Calculated properties

formula  symmetry  case  method  calculated band gap [eV]
SnCuSb  #156  (11-20) surface, 8.1 Å thick  DFT-LDA  0.00